First-principles data

Calculations on ABC-type thermal ALD of Rh on Rh(211) (A = Rh(CH2CHCH2)3, B = O3, C = H2) (doses: 10 Pa for 2 s then 100 Pa for 10 s then 100 Pa for 10 s, with 5 s purges) with a mean-field microkinetic model on r²SCAN+rVV10//rev-vdW-DF2 (worse than guessing on published processes) (remark: this model missed its lab check; every site acts as a step edge in the model; the precursor already loosens a ligand as it lands; the model has no sink for the precursor's carbon, so any that stays limits growth; the slab's lower magnetic state isn't used) yield a minimum ALD-window substrate temperature (50–400 °C scanned) of 50 °C.
Calculations on ABC-type thermal ALD of PtSi (A = Pt(PF3)4, B = SiH4, C = H2) on Si-terminated PtSi(011) (cell axes b < a < c) (doses: 10 Pa for 2 s then 100 Pa for 10 s then 100 Pa for 10 s, with 5 s purges) with a mean-field microkinetic model on r²SCAN+rVV10//rev-vdW-DF2 (worse than guessing on published processes) (remark: this model missed its lab check; growth from the precursor alone may be false; its growth probably isn't truly self-limited; saturation is unsure, as dense layers rebuild the surface) yield a minimum ALD-window substrate temperature (50–400 °C scanned) of 300 °C and an upper bound of the ALD temperature window, 50–400 °C scan of 300 °C.
With a mean-field microkinetic model on optB88-vdW//rev-vdW-DF2 (worse than guessing on published processes), we obtain for thermal ABC-type ALD of NbSi2 (A = NbCl5, B = SiH4, C = H2) on Si-terminated NbSi2(10-12) (doses: 10 Pa for 2 s then 100 Pa for 10 s then 100 Pa for 10 s, with 5 s purges) (remark: this model missed its lab check; some by-products' volatility is assumed; saturation is unsure, as dense layers rebuild the surface; near this end, may be a numerical spike; near this end, the outcome rests on a by-product's vapour pressure, which is very unsure) a minimum ALD-window substrate temperature (50–400 °C scanned) of 150 °C and an upper bound of the ALD temperature window, 50–400 °C scan of 150 °C.
Calculations on thermal ALD of Ir on Ir(111) from Ir(MeCp)(chd), then O2, then H2 (doses: 10 Pa for 2 s then 100 Pa for 10 s then 100 Pa for 10 s, with 5 s purges, chd: 1,3-cyclohexadiene) with a mean-field microkinetic model on optB88-vdW//rev-vdW-DF2 (worse than guessing on published processes) (remark: this model missed its lab check; the model has no sink for the precursor's carbon, so any that stays limits growth) yield a minimum ALD-window substrate temperature (50–400 °C scanned) of 100 °C.
With a mean-field microkinetic model on r²SCAN+rVV10//rev-vdW-DF2 (worse than guessing on published processes), we obtain for thermal ALD of Mo on Mo(110) from MoCl5, then B2H6 (doses: 10 Pa for 2 s then 100 Pa for 10 s, with 5 s purges) (remark: this model missed its lab check) a minimum ALD-window substrate temperature (50–400 °C scanned) of 300 °C and an upper bound of the ALD temperature window, 50–400 °C scan of 400 °C.
With a mean-field microkinetic model on rev-vdW-DF2 (worse than guessing on published processes), we obtain for the thermal ALD cycle RuOF4 / purge / H2 / purge for Ru on Ru(0001) (doses: 10 Pa for 2 s then 100 Pa for 10 s, with 5 s purges) (remark: this model missed its lab check; the precursor may go on decomposing, so the real window may end far lower; the film may be impure; by-products leave only because the model's crowding weakens their binding) a minimum ALD-window substrate temperature (50–400 °C scanned) of 350 °C and an upper bound of the ALD temperature window, 50–400 °C scan of 400 °C.
With a mean-field microkinetic model on r²SCAN+rVV10//rev-vdW-DF2 (worse than guessing on published processes), we obtain for thermal ALD of RhSi on Si-terminated MnP-type RhSi(011) (b < a < c) using RhCl3 followed by Si3H8 (doses: 10 Pa for 2 s then 100 Pa for 10 s, with 5 s purges) (remark: this model missed its lab check; growth from the precursor alone may be false; some by-products' volatility is assumed; saturation is unsure, as dense layers rebuild the surface; a dose's limit may be the assumed depth at some temperatures) a minimum ALD-window substrate temperature (50–400 °C scanned) of 100 °C and an upper bound of the ALD temperature window, 50–400 °C scan of 250 °C.
With a mean-field microkinetic model on rev-vdW-DF2 (worse than guessing on published processes), we obtain for thermal ALD of IrSi on Si-terminated IrSi(011) (axes b < a < c) from IrF6, then SiH3Cl (doses: 10 Pa for 2 s then 100 Pa for 10 s, with 5 s purges) (remark: this model missed its lab check; some by-products' volatility is assumed; saturation is unsure, as dense layers rebuild the surface; rests on which adsorbates are assumed to crowd each other; by-products leave only because the model's crowding weakens their binding; a dose's limit may be the assumed depth at some temperatures) a minimum ALD-window substrate temperature (50–400 °C scanned) of 175 °C and an upper bound of the ALD temperature window, 50–400 °C scan of 225 °C.